Computed values

Formula  Symmetry  System  Theory  Remark  Result
In2GaAs2P  Cm  -  r2SCAN  -  mass density 5.202 g/cm³; mean NN distance 2.465 Å; a 13.79 Å; b-axis length 4.160 Å; c lattice constant 5.908 Å; cell angle beta (conventional cell) 115.2 degrees
orthorhombic Al4Cu2Ir  Cmmm, no. 65  -  LDA  -  V/N 13.9 Å³/atom
hexagonal MgMoN2  P63/mmc, no. 194  ε = +2% along [0001], all other strain components zero  PBEsol  -  strain energy Es 6.010 meV per atom; uniaxial stress (tension positive) 10.22 GPa
hexagonal InNi  P63/mmc, no. 194  -  PBEsol  -  electronic DOS in a window of about ±0.4 eV centered on the Fermi energy 0.594 states/eV per atom; max. Γ phonon freq. (computed cell) 233.7 1/cm
tetragonal AlCaGa2Zn  I-4m2, no. 119  (001) plane strained biaxially by +1.5%  HISS  -  electronic DOS in a window of about ±0.2 eV centered on the Fermi energy 0.174 states/eV per atom; strain energy Es 4.107 meV per atom; avg. in-plane stress (+ = tension) 2.149 GPa
C3Si4Ge7  R3m  -  r2SCAN  -  formation energy 0.46 eV/atom
orthorhombic H2HfSe  Pmn21, no. 31  -  PET-OMAD-S (machine-learned potential)  without LO-TO splitting  highest optical phonon frequency at Γ 1403 1/cm
orthorhombic Ba6Ca2SrZn3  Cmm2, no. 35  -  r2SCAN+rVV10  -  electronic DOS in a window of about ±0.4 eV centered on the Fermi energy 1.109 states/eV per atom
Y3Zr3Sb5As  Cm  -  r2SCAN  -  electronic DOS in a window of about ±0.4 eV centered on the Fermi energy 0.469 states/eV per atom; max. Γ phonon freq. (computed cell) 206.3 1/cm; energy relative to the composition-weighted average of YZrSb2 and YZrAs2 in their R-3m forms 11.17 meV per atom
tetragonal AlAuSe2  P42/m, no. 84  keeping the AgAlSe2 lattice  PBEsol  -  computed Eg (direct) 2.869 eV
K4AuI2Cl  P2/m  -  r2SCAN+D3(BJ)-ATM+SOC  -  electron band mass 0.72 m_0
KNaMg2Bi2  P4mm  -  PET-OMat-S (machine-learned potential)  -  bulk modulus K 19 GPa
ZrTaAl  Imma  -  PET-OMAD-S (machine-learned potential)  -  modulus of rigidity (Hill average) 59.04 GPa; VRH-averaged elastic modulus E 153.9 GPa; Poisson's ratio from the Hill-averaged bulk and shear moduli 0.303; longitudinal sound velocity vl (polycrystalline) 4.866 km s⁻¹; transverse elastic wave velocity in the polycrystal 2.585 km s⁻¹; θD from elastic constants 323.8 K
MgCd3STe3  R3m  -  TM  -  mh* (harmonic average over directions) 0.258 m_0
YLiAu4  R3m  -  PET-MAD-S 1.6 (machine-learned potential)  -  elastic constant C44 24.68 GPa; Poisson's ratio from the Hill-averaged bulk and shear moduli 0.361; longitudinal sound velocity vl (polycrystalline) 3.203 km s⁻¹; transverse elastic wave velocity in the polycrystal 1.494 km s⁻¹; θD from elastic constants 189.9 K
Mo8CrW  P-1  -  r2SCAN  -  average bond length from W to its 8 closest atoms 2.707 Å